Calculated properties

[r2SCAN] potassium gallium tin oxide (KGaSnO₄) in P2₁/m, no. 11: magnetic moment = 0.00 μ_B/atom
[r2SCAN] KSb₃O₄Br₂ in Amm2, no. 38: theoretical Eg = 2.16 eV
[r2SCAN] titanium niobium sulfide (TiNbS₂) in P-6m2, no. 187: average volume per atom = 15.2 Å^3/atom
[an independent-particle absorption spectrum (r2SCAN, shifted to HSE06's gap)] CsMoO₂(AsO₄) in Fddd, no. 70: birefringence at 589 nm = 0.093, n(589 nm) = 1.91, theoretical optical absorption edge minus bandgap = 0.27 eV
[r2SCAN+rVV10] Cr₂SeS₂ in Immm, no. 71: average volume per atom = 18.7 Å^3/atom
[r2SCAN+rVV10] SrBr2 in Pnma, temperature: 300: r2SCAN BTE 4ph share of heat-carrying phonon scattering at T = 300 K = 16 %, phonon mean free path at 50% cumulative lattice thermal conductivity at 300 K (BTE, r2SCAN) = 3.5 nm
[r2SCAN] TlClO₂ in Cmcm, no. 63: magnetic moment = 0.00 μ_B/atom
[PBEsol, Reuss's bound at 300 K] Ba3Mg3CuHg2 in P-62m: PBEsol Reuss bulk modulus KR at 300 K = 25.7 GPa
[PBE] TaIr in P4/mmm: magnetic moment = 0.00 μ_B/atom
[r2SCAN] lanthanum platinum beryllium silicide (LaPt₂BeSi) in I4mm, no. 107: magnetic moment = 0.00 μ_B/atom
[BEEF-vdW] TiMo in I4/mmm: heat of formation = -0.06 eV/atom
[r2SCAN] lithium orthogermanate (Li₄GeO₄) in Cmcm, no. 63: heat of formation = -2.15 eV/atom